When a Ga atom (with a share of the trapped electrons; neighbours O at 1.87, 1.88 and 1.91 Å; nearest metal Ga at 2.70 Å; 1.58 Å from the defect) at an O vacancy (charge 0; the missing O was bonded to 1 In and 2 Ga; nearest metals Ga at 1.5 Å, Ga at 1.6 Å, In at 2.3 Å, Zn at 2.9 Å and Zn at 2.9 Å) in non-crystalline In–Ga–Zn oxide with [In]:[Ga]:[Zn] = 1:2:1 is calculated with r2SCAN (remark: such values missed their lab check; a learned potential made the glass; the sign means little, as η is near 1), the ⁷¹Ga C_Q is -8.2 MHz and the quadrupolar asymmetry parameter η$_{Q}$ is 0.90. When a P atom (bonded to 3 Cl, and to Rh of the surface) of intact adsorbed PCl3 on bare Rh(111) (coverage 1.01 per nm²) is calculated with RPBE ΔSCF on r2SCAN+rVV10 geometries (remark: its lab check passed, but had no case like this; at best metastable, as a reacted form is lower), the P 2p3/2 binding energy (referenced to the Fermi level, calibrated to one measured line) is 131.84 eV. When the dissociation of BOC(CH$_{3}$)(CHC(CH$_{3}$)(O))* into acac* and B* on Ir(100) (acac: acetylacetonate) is calculated with optB88-vdW//rev-vdW-DF2 (remark: the same calculation in rev-vdW-DF2 missed its lab check; the barrier may be too low, as DFT didn't follow the whole path), the activation barrier relative to the adsorbed reactant is 1.19 eV. When an excess Rh atom in non-crystalline GeSe (charge state +1, E$_{F}$ at midgap, averaged over the lowest-energy site of each cell) is calculated with HSE06 on r2SCAN geometries (remark: not checked against measurements; a learned potential made the glass), the solution energy referenced to the isolated Rh atom is -5.56 eV. We ran DD-PBE0 on HSE06 geometries on La on Hf's site next to interstitial H in HfSiO4 (space group I41/amd) (charge -1, spin 1/2, about C1 symmetry, nucleus: La with 8 O at 2.31 to 2.50 Å and 1 H at 2.62 Å, part of the defect, 2.62 Å from the atom with the most spin) (remark: this charge is never the stable one; the isotropic part lacks core polarization) and found that its isotropic HFCC for lanthanum-139 is -19.6 MHz and its ¹³⁹La dipolar hyperfine term A$_{dip}$ (A∥ = A$_{iso}$ + 2A_dip) is -0.46 MHz. When the (La$_{\mathrm{Zr}}$ + W$_{\mathrm{Hf}}$) complex in HfZrO$_{4}$ (space group #7) (polar orthorhombic phase, Hf and Zr in alternate (001) planes, charge -2, spin 3/2, about C1 symmetry, nucleus: O with 1 Hf at 2.03 Å and 2 Zr at 2.04 to 2.15 Å, 2.85 Å from the atom with the most spin) is calculated with r2SCAN on HSE06 geometries (remark: in a test radical the isotropic part was over 25% off the all-electron value), the ¹⁷O Fermi contact term is -10.6 MHz and the ¹⁷O dipolar hyperfine coupling T (A∥ = a$_{iso}$ + 2T) is -1.03 MHz. We ran r2SCAN on an O atom (bonded to 2 In and 2 Ga; to 1 In and 2 Ga without the defect; 3.64 Å from the defect) at interstitial H (charge -1; as a hydroxyl; nearest metals Ga at 2.4 Å, In at 2.7 Å, In at 2.8 Å, Ga at 2.8 Å and In at 3.0 Å) in amorphous In-Ga oxide (In:Ga = 2:1) (remark: not checked against measurements; a learned potential made the glass; it may ionize in a larger cell; metals trap two of the electrons, and in HSE06 such forms are almost never as stable as charge +1; without the cell's charged background, about 0.2 eV higher per unit of positive charge; with the core hole its sign may differ) and found that its initial-state O 1s binding energy relative to the average for oxygen in the defect-free film is -0.05 eV and its O 1s binding energy shift in the initial-state approximation, relative to the same atom without the defect is -0.25 eV. When a Rh$_{\mathrm{Al}}$ center in alpha-Al$_{2}$O$_{3}$ (space group #167) (charge +2, spin 1, about C1 symmetry, nucleus: O with 3 Al at 1.90 to 2.08 Å and 1 Rh at 1.95 Å, 1.95 Å from the atom with the most spin) is calculated with HSE06, the principal component of A(¹⁷O) with the smallest absolute value is 1.48 MHz, the ¹⁷O A-tensor eigenvalue of intermediate magnitude is 3.09 MHz, the principal component of A(¹⁷O) with the largest absolute value is -14.8 MHz and the core contribution to the ¹⁷O Fermi contact term is 3.31 MHz. When one He atom in La$_{2}$Si$_{2}$O$_{7}$ (amorphous) (at one cell's bottleneck, in a ring of 2 La, 2 Si and 4 O atoms, centred 1.91 Å from the nearest atom of the undisturbed glass, closest contact He to O 2.24 Å, at the transition state) is calculated with r2SCAN+rVV10 (remark: a learned potential made the glass), the net Bader charge of the helium atom is -0.04 e, the maximum displacement d$_{max}$ of any glass atom is 0.51 Å and the E$_{strain}$ (glass) is 0.30 eV. We ran r2SCAN on an O atom (bonded to 1 In and 2 Ga; to 1 In and 3 Ga without the defect; 2.36 Å from the defect) at an O vacancy (charge +2; the missing O was bonded to 1 In, 1 Ga and 1 Zn; nearest metals Zn at 2.3 Å, In at 2.4 Å, Ga at 2.6 Å, In at 3.0 Å and In at 3.2 Å) in non-crystalline In–Ga–Zn oxide with [In]:[Ga]:[Zn] = 2:3:1 (remark: such values missed their lab check; a learned potential made the glass; includes a lasting rearrangement of the glass) and found that its ¹⁷O quadrupolar coupling constant C_Q is 5.82 MHz and its quadrupolar asymmetry parameter η$_{Q}$ is 0.28. When an ordered monolayer of the aminosilane C11H19NSi (O-H* + R-SiMe2(NMe2) → O-SiMe2R* + HNMe2, R = benzyl) on hexagonal 4H-SiC(0001) with one OH per top-layer Si (areal density 2.04 nm⁻², 1-molecule supercell) is calculated with r2SCAN+rVV10 on rev-vdW-DF2 geometries (remark: this kind of calculation missed its lab check; on the hexagonally stacked one of this polytype's two terraces; such changes were mostly too negative; the uncoated slab has two close forms, which differ in work function), the ΔΦ (vacuum level shift, no band bending) is 0.30 eV. We ran HSE06 (partly with r2SCAN force constants) + T-matrix and Boltzmann transport on a Hf$_{\mathrm{Si}}$ center in β-Si$_{3}$N$_{4}$ (q = -2, defect density 1×10²⁰ cm⁻³, without phonon-carrier scattering, orientational average) (remark: the same calculation in r2SCAN missed its lab check on dopants that give free carriers; the defect's scattering is probably a little low; this method makes the pure crystal's conductivity far too high) and found that its κ$_{L}$ at 200 K is 60.8 W/m-K, its κ$_{L}$ at 400 K is 40.8 W/m-K and its κ$_{L}$ at 600 K is 32.2 W/m-K.